Calculated properties

rev-vdW-DF2 run on NiCp(NO) adsorbed on Al/Ni-terminated NiAl(110) finished: shortest bond from adsorbate Ni to surface Ni = 2.44 Å, shortest bond from adsorbate Ni to surface Al = 2.52 Å, shortest bond from adsorbate N to surface Ni = 1.88 Å, shortest bond from adsorbate N to surface Al = 1.89 Å, shortest bond from adsorbate O to surface Al = 1.84 Å, longest Ni-C bond length within the adsorbate = 2.17 Å
rev-vdW-DF2 run on NiI/Ni(111) finished: shortest bond from adsorbate Ni to surface Ni = 2.29 Å, shortest bond from adsorbate I to surface Ni = 2.60 Å, Ni-I bond length within the adsorbate = 2.54 Å
rev-vdW-DF2 run on Ni(dmap)2 adsorbed on Ni-terminated δ-Ni2Si(100) (axes b < a < c), dmap: 1-dimethylamino-2-propoxide finished: shortest bond from adsorbate Ni to surface Ni = 2.73 Å, shortest bond from adsorbate O to surface Ni = 1.95 Å, C-C bond length within the adsorbate = 1.52 Å, longest Ni-O bond length within the adsorbate = 1.87 Å, C-O bond length within the adsorbate = 1.44 Å, Ni-N bond length within the adsorbate = 2.09 Å